Calculated properties

Task: estimate the HSE06 + SOC result for the zinc oxide/MgZnO (Mg content 12.5%) heterojunction (substrate: In₀.₃₁₂₅Al₀.₆₈₇₅N(0001)).
Answer: E_c(Mg₀.₁₂₅Zn₀.₈₇₅O) - E_c(ZnO) 0.170 eV, calculated bandgap of ZnO 2.47 eV and calculated bandgap of Mg₀.₁₂₅Zn₀.₈₇₅O 2.74 eV

Q: What does r2SCAN+rVV10 give for gallium arsenide (110) covered by ruthenium(0001), coincidence cell 3 (remark: this method failed a lab check: work of separation)?
A: The work of separation (WoS) is 2.61 J/m².

Q: What does HSE06 + SOC give for AlN/Al0.875Ga0.125N on AlN(0001)?
A: The E_c(Al₀.₈₇₅Ga₀.₁₂₅N) - E_c(AlN) is -0.258 eV, the calculated bandgap of AlN is 5.64 eV and the calculated bandgap of Al₀.₈₇₅Ga₀.₁₂₅N is 5.33 eV.

Task: estimate the r2SCAN+rVV10 result for copper(110) covered by ruthenium dioxide (100).
Answer: work of separation (WoS) 1.89 J/m², closest atomic contact across the interface 1.92 Å and contact potential difference Φ(RuO₂) − Φ(Cu) 1.24 eV

Task: estimate the r2SCAN+rVV10 result for platinum(100)/single-layer arsenene (remark: the sheet didn't stay whole).
Answer: rigid work of separation 2.26 J/m², interfacial separation d_int 2.13 Å, contact work function 5.82 eV and vacuum-level shift ΔE_vac upon sheet adsorption -1.12 eV

Q: What does r2SCAN+rVV10 with HSE06 band edges give for Y₆WO₁₂(112̄0) with a Ba₂ZnSb₂(110) overlayer?
A: The E_v(Ba₂ZnSb₂) - E_v(Y₆WO₁₂) is 3.69 eV and the E_c(Ba₂ZnSb₂) - E_c(Y₆WO₁₂) is -0.107 eV.

Q: What does r2SCAN+rVV10 give for silicon disulfide (010) covered by strontium sulfide (100)?
A: The work of separation (WoS) is 0.213 J/m², the closest atomic contact across the interface is 3.30 Å and the interfacial dipole shift is 0.0209 eV.

Q: What does r2SCAN+rVV10 give for Ca3Al2As4 (C2/c)?
A: The density ρ is 3.66 g/cm3, the E_compound − E_competing phases is -23 meV/atom and the cohesive energy E_c is 4.08 eV per atom.
In the lab, it shows a density of 3.71 g/cm³ (X-ray density, X-ray diffraction).

Task: estimate the r²SCAN result for Fe₄Co₅ (I4/mmm).
Answer: largest atom-resolved magnetic moment 2.96 μ_B, net magnetization 2.36 T, absolute value of the spin polarization at E_F 58 % and energy of the lowest non-ferromagnetic order relative to the ferromagnetic state 225 meV per magnetic atom

Q: What does r2SCAN+rVV10 give for barium zirconate (100) covered by orthorhombic strontium zirconate (010)?
A: The work of separation (WoS) is 2.74 J/m², the closest atomic contact across the interface is 2.07 Å and the interfacial dipole shift is -1.27 eV.

Q: What does r2SCAN+rVV10 with HSE06 band edges give for copper gallium diselenide (110) with a CsHgF₃(110) overlayer?
A: The E_v(CsHgF₃) - E_v(CuGaSe₂) is -1.74 eV and the E_c(CsHgF₃) - E_c(CuGaSe₂) is -0.772 eV.

Q: What does r2SCAN+rVV10 give for P6/mmm TiB2(0001) on R-3m Ca2Pt3O8(0001)?
A: The closest atomic contact across the interface is 2.04 Å.

Task: estimate the r2SCAN+rVV10 result for sodium fluoride (110) (rock salt structure) with a scandium(0001) overlayer.
Answer: equilibrium interface separation d_eq 2.32 Å

Q: What does r2SCAN+rVV10 give for tin dioxide (100) covered by barium stannate (110)?
A: The work of separation (WoS) is 2.26 J/m², the closest atomic contact across the interface is 2.03 Å and the interfacial dipole shift is -1.43 eV.

Q: What does r2SCAN+rVV10 give for Pb-ended lead titanate (100) (tetragonal perovskite structure) with a cobalt(0001) overlayer (remark: this method failed a lab check: a work of adhesion's change between two substrates)?
A: The interfacial cleavage energy is 1.04 J/m², the min(W_sep, 2γ_metal) is 1.04 J/m² and the contact angle is 126 deg.

Task: estimate the r2SCAN+rVV10 result for aluminum fluoride (0001) covered by magnesium(0001) (remark: this method failed a lab check: work of separation).
Answer: work of separation (WoS) 0.839 J/m²